DFT results

## intermetallic La3HfPd12 (P4/mmm)
DFT-r2SCAN results
total DOS at the Fermi energy calculated with SOC: 0.21 per eV per atom